Crystal & Space group & Theory & Net moment [μB/atom] \\
\hline
triclinic Ba2Sc2SnS6 & P-1 & r2SCAN & 0.00 \\